Simulation summary

Ti2GeSi3 in C2 by DFT-HSE06 => calculated bandgap 0.00 eV
NiAuIn in Imma by HISS+SOC => DOS within ~0.2 eV of EF 0.358 states/eV per atom